Calculated properties

r²SCAN ΔSCF on r²SCAN+rVV10 geometries predicts that a Cl atom (in Cl5W; bonded to W; Cl-W 2.28 Å; one of 2 alike) of reacted WCl6 (split into Cl5W (on Hf and O) and Cl (on Hf)) on hydroxylated monoclinic HfO2(-111), with 2.3 terminal OH and 2.3 bridging OH per nm² (coverage 0.76 per nm²) (remark: not checked against measurements; other products may be lower) has an initial-state part of the Cl 2p3/2 shift (relative to Cl bonded to W in gaseous WCl6) of -0.36 eV.